Simulation summary

Task: estimate the DFT-r2SCAN result for Ca₂Ga₆Pt₉ (P6/mmm).
Answer: real part of the dielectric constant at a wavelength of 633 nm -8.1 and imaginary part of the dielectric constant at a wavelength of 633 nm 17

Q: What does DFT-r2SCAN give for AuCLa₂Ni (P4/mmm)?
A: The shortest Ni–C bond length is 1.83 angstrom, the shortest La–C bond length is 2.69 angstrom and the shortest La–Au bond length is 3.25 angstrom.